DFT results

[HSE06 hybrid DFT] Ag2MgSnS4 (P-42m): calculated smallest valence-to-conduction band separation at the same k-point = 1.60 eV, calculated band gap with SOC = 1.58 eV
[HSE06 hybrid DFT] SrSn(PO4)2 (#15): calculated energy gap = 5.83 eV; vs measured: SrSn(PO4)2 (phase not stated): optical gap = 3.76 eV (UV absorption edge, UV-Vis absorption)
[r2SCAN+U+rVV10] In2V2O7 (#62): average volume per atom = 10.8 Å^3/atom
[r2SCAN meta-GGA] pyrochlore iridate Y2Ir2O7: formation energy per atom = -2.31 eV per atom
[r2SCAN meta-GGA] ordered Sr0.5Ca0.5Ga2O4 (#44): formation energy per atom = -2.45 eV per atom
[r2SCAN+U] Li4Mo3O8 (#5): net spin moment = 0.00 μB per atom
[r2SCAN+rVV10] Rb4In2S5 (#2): elastic shear modulus = 9 GPa, Young's modulus = 24 GPa
[r2SCAN meta-GGA] ScMoSi (P4/nmm): formation energy per atom = -0.59 eV per atom
[HSE06 hybrid DFT] pyrochlore Lu2Ru2O7: calculated smallest valence-to-conduction band separation at the same k-point = 1.77 eV
[r2SCAN meta-GGA] CsVN2 (Fd-3m): formation energy per atom = -0.96 eV per atom
[HSE06 hybrid DFT] RbPbIO6 (#182): formation energy per atom = -0.70 eV per atom
[revTPSS] Zr3In (#221): formation energy per atom = -0.31 eV per atom
[phonons at Γ and the response to a field (r2SCAN+rVV10)] SrGeSe2 (#14), temperature: 600, bands: hse06, carriers: electrons, doping: 19: static dielectric constant used in AMSET = 13.9, ħω_po = 19 meV
[HSE06 hybrid DFT] Al2Si2O7 (#15) (remark: with a line 68% as strong at 174 cm⁻¹): frequency of the most intense Raman mode above 50 cm⁻¹ calculated with HSE06 = 495 cm^-1
[HSE06 hybrid DFT] Sb2TeSe2 (#12): calculated smallest valence-to-conduction band separation at the same k-point = 0.81 eV
[Boltzmann equation in r2SCAN] SrHfP2 (#166): coherence fraction κC/(κP + κC) at room temperature from r2SCAN BTE calculations = 0.92 %, mean relative phonon linewidth at room temperature (BTE, r2SCAN) = 0.98 %
[r2SCAN+U] mcconnellite (cuprous chromite): net spin moment = 0.00 μB per atom
[r2SCAN+rVV10] ordered Hg0.125Cd0.875Te (#216): lattice thermal conductivity κa at room temperature from r2SCAN BTE calculations = 1.79 W/m·K, lattice thermal conductivity along the b axis at room temperature (BTE, r2SCAN) = 1.79 W/m·K, lattice thermal conductivity along the c axis at room temperature (BTE, r2SCAN) = 1.79 W/m·K, Λ50 at room temperature (phonon BTE, r2SCAN) = 38.1 nm, isotopically pure average lattice thermal conductivity at room temperature (r2SCAN, BTE) = 1.80 W/m·K, four-phonon scattering fraction for heat-carrying modes at room temperature from the Boltzmann transport equation with r2SCAN = 33.1 %
[r2SCAN meta-GGA] LaIr2Ge2 (#129): bulk modulus B = 162 GPa
[G0W0 with the Bethe-Salpeter equation (from r2SCAN)] BaNdGaO4 (I4mm) (remark: 4f levels left out): lowest G₀W₀-BSE excitation energy at Q = 0 = 5.08 eV, calculated electron–hole binding energy counted in the optical gap E_opt = 0.30 eV
[r2SCAN+rVV10] InAlS3 (#169): average volume per atom = 23.2 Å^3/atom
[r2SCAN meta-GGA] LiMgCr4Se8 (#216): net spin moment = 0.79 μB per atom
[HSE06 hybrid DFT] SrC4H4O6·H2O (P21): calculated smallest valence-to-conduction band separation at the same k-point = 6.56 eV, calculated band gap with SOC = 6.52 eV
[DD-RSH-CAM with spin-orbit coupling] K2GeSi6O15 (#9): calculated DD-RSH-CAM direct–fundamental gap difference Eg,dir − Eg = 0.13 eV
[Boltzmann equation in r2SCAN+rVV10] chalcopyrite copper gallium telluride: coherence fraction κC/(κP + κC) at room temperature from r2SCAN BTE calculations = 1.21 %, ratio of maximum to minimum directional lattice thermal conductivity at room temperature from the Boltzmann transport equation with the r2SCAN functional = 1.00, r2SCAN BTE phonon thermal conductivity κph in the direction of poorest heat conduction at room temperature = 13.18 W/m·K, mean relative phonon linewidth at room temperature (BTE, r2SCAN) = 0.98 %, isotropically averaged lattice contribution to the thermal conductivity at room temperature (vdW-corrected r2SCAN) = 13.2 W/m·K; vs measured: thermal conductivity = 0.064 W/(cm K), or 6.4 W/(m K) (chalcopyrite)
[r2SCAN meta-GGA] Zn2AsN3 (#36): r2SCAN-BTE phonon thermal conductivity at room temperature, maximised over all directions = 41.11 W/m·K
[r2SCAN meta-GGA] Zn2SnGeN4 (Pmn21): bulk modulus B = 169 GPa
[r2SCAN, with independent particles] Ba9In3O2 (#164): imaginary part of the film's refractive index at 193 nm = 0.96, thin-film refractive index (n) at λ = 193 nm = 0.74
[r2SCAN meta-GGA] TiPN3 (#15): energy separation to the next conduction band at the CBM = 0.75 eV, minimum energy spacing between the highest and second-highest valence bands near the band edge = 0.00 eV, mh* along the lightest direction = 0.73 m₀, largest principal effective mass of holes = 1.84 m₀, absolute VBM offset between spin channels = 0.00 eV, energy separation to the next band at the valence band maximum = 0.02 eV
[HSE06 hybrid DFT] calcium orthotellurate (#148): calculated energy gap = 4.96 eV
[r2SCAN, from the optical spectrum] TiAl3-type TaGa3: free-carrier plasma energy = 2.49 eV
[Boltzmann equation in r2SCAN] Y2BeAlBO7 (P21): coherence fraction κC/(κP + κC) at room temperature from r2SCAN BTE calculations = 9.50 %, ratio of maximum to minimum directional lattice thermal conductivity at room temperature from the Boltzmann transport equation with the r2SCAN functional = 1.17, r2SCAN BTE phonon thermal conductivity κph in the direction of poorest heat conduction at room temperature = 5.24 W/m·K, mean relative phonon linewidth at room temperature (BTE, r2SCAN) = 1.78 %, lattice thermal conductivity (κxx + κyy + κzz)/3 at room temperature in r2SCAN = 5.73 W/m·K